rhombohedral Rb₂RuTe₃O₁₂ (space group R3̄m) | r²SCAN shifted to the HSE06 gap | refractive index at 589 nm (E ⊥ c) 2.10 | RI at 589 nm (along c) 2.42
AuInS2 (space group P63/mmc) | r²SCAN shifted to the HSE06 gap | refractive index at 589 nm (E ⊥ c) 2.63 | RI at 589 nm (along c) 2.99
rhombohedral MnFe₂Sb₂(PO₄)₆ (space group R3̄) | r²SCAN+U shifted to the HSE06 gap | refractive index at 589 nm (E ⊥ c) 1.73 | RI at 589 nm (along c) 1.75
demicheleite-(Br) (BiSBr) | r²SCAN+rVV10 shifted to the HSE06 gap | index of refraction along a at a wavelength of 589 nm 2.88 | n (E ∥ b, λ = 589 nm) 3.20 | RI at 589 nm (along c) 3.08
CaMnTeO6 (space group P-31c) | r²SCAN+U shifted to the HSE06 gap | refractive index at 589 nm (E ⊥ c) 2.12 | RI at 589 nm (along c) 1.95
monoclinic Na₂ZnAsH (space group P2₁/m) | r²SCAN shifted to the HSE06 gap | refractive index at 589 nm in a direction 43° from the a axis 2.58 | n (λ = 589 nm, E at 25° to c) 2.93 | n (E ∥ b, λ = 589 nm) 3.22
empressite (AgTe) | r²SCAN+rVV10 shifted to the HSE06 gap | index of refraction along a at a wavelength of 589 nm 4.16 | n (E ∥ b, λ = 589 nm) 4.44 | RI at 589 nm (along c) 4.10
C8H8Cl2CuNO2 (space group P-1) | r²SCAN+rVV10 shifted to the HSE06 gap | n (λ = 589 nm, E at 25° to c) 1.79 | 589 nm refractive index along an indicatrix axis inclined at 32° to b 1.87 | refractive index at 589 nm in a direction 52° from the a axis 2.16
AcCrO4F (space group C2/m) | r²SCAN shifted to the HSE06 gap | n (E ∥ b, λ = 589 nm) 1.85 | n (λ = 589 nm, E nearly ⊥ bc) 1.93 | n (λ = 589 nm, E at 7° to c) 1.95
monoclinic Na₃AsSO₃·7H₂O (space group P2₁) | r²SCAN shifted to the HSE06 gap | n (λ = 589 nm, E at 35° to c) 1.55 | refractive index at 589 nm in a direction 33° from the a axis 1.57 | n (E ∥ b, λ = 589 nm) 1.62
rhombohedral CrRuF₆ (space group R3̄) | r²SCAN+U shifted to the HSE06 gap | refractive index at 589 nm (E ⊥ c) 1.84 | RI at 589 nm (along c) 1.88
triclinic C₉H₁₂O₅ (space group P1̄) | r²SCAN+rVV10 shifted to the HSE06 gap | n (λ = 589 nm, E at 14° to c) 1.57 | 589 nm refractive index along an indicatrix axis inclined at 45° to b 1.63 | refractive index at 589 nm in a direction 39° from the a axis 1.67
monoclinic RbKTl₂I₄ (space group P2/m) | r²SCAN shifted to the HSE06 gap with spin–orbit coupling | n(589 nm, E ⊥ ab) 2.12 | n (E ∥ b, λ = 589 nm) 2.14 | index of refraction along a at a wavelength of 589 nm 2.14
triclinic C₆H₄BaN₂O₅ (space group P1̄) | r²SCAN+rVV10 shifted to the HSE06 gap | 589 nm refractive index along an indicatrix axis inclined at 40° to b 1.63 | n (λ = 589 nm, E at 20° to c) 1.83 | refractive index at 589 nm in a direction 23° from the a axis 1.92
rhombohedral LiTi₂(AsO₄)₃ (space group R3̄c) | r²SCAN shifted to the HSE06 gap | refractive index at 589 nm (E ⊥ c) 1.91 | RI at 589 nm (along c) 1.89
ZnGeN2 (space group P21/c) | r²SCAN shifted to the HSE06 gap | refractive index at 589 nm in a direction 19° from the a axis 2.28 | n (E ∥ b, λ = 589 nm) 2.29 | n (λ = 589 nm, E at 20° to c) 2.30 [expt.: ZnGeN2 (Pna21): refractive index = 2.34 (film, at 632.8 nm, in the basal plane, TM guided mode, assumed to be n_y)]